DFT results

rocksalt OZn (space group Fm-3m, no. 225), +3% biaxial strain in the (001) plane by DFT (PBE) -> lowest optical phonon frequency at Γ (imaginary shown as negative) 86.16 cm^-1, ⟨ε∞⟩ 5.633; vs observed: unstrained OZn (wurtzite, P63mc): electronic permittivity = 3.75
ScInN2 (space group P4/mmm), +1% uniaxial strain along [001] by SevenNet-0 (machine-learned potential) -> lowest optical phonon frequency at Γ (imaginary shown as negative) 153.2 cm^-1